DFT-HSE06 predicts that Y₃Al₃In₂N₈ (space group P2/m) has an average of the 6 shortest interatomic distances from the Al site of 2.277 angstrom.
DFT-r2SCAN predicts that ordered AlGaS₂.₅Se₀.₅ (space group C2) has an average of the 6 shortest interatomic distances from the Al site of 2.440 angstrom.
DFT-r2SCAN gives Al₂BiO₅ (space group C2/c) an average of the 6 shortest interatomic distances from the Al site of 1.938 angstrom.
DFT-r2SCAN gives YAlN2 (space group C2/m) an average of the 6 shortest interatomic distances from the Al site of 2.218 angstrom.
DFT-r2SCAN predicts that CsCdAlP₂ (space group C2/m) has an average of the 6 shortest interatomic distances from the Al site of 2.648 angstrom.
DFT-HSE06 predicts that AlBiO₃ (space group C2/m) has an average of the 6 shortest interatomic distances from the Al site of 1.935 angstrom.
DFT-PBEsol predicts that In3Al2Sb3P2 (space group C2/m) has an average of the 6 shortest interatomic distances from the Al site of 2.758 angstrom.
DFT-PBEsol gives NiAl2S4 (space group C2/m) (remark: not the ground state; doubtful) an average of the 6 shortest interatomic distances from the Al site of 2.407 angstrom.
HSE06+D3 gives AlBr₂I (space group C2/m) an average of the 6 shortest interatomic distances from the Al site of 2.578 angstrom.
DFT-PBEsol gives In₅AlP₆ (space group C2/m) an average of the 6 shortest interatomic distances from the Al site of 2.570 angstrom.
DFT-r2SCAN predicts that ordered Al₂S₀.₅Se₂.₅ (space group C2/m) has an average of the 6 shortest interatomic distances from the Al site of 2.553 angstrom.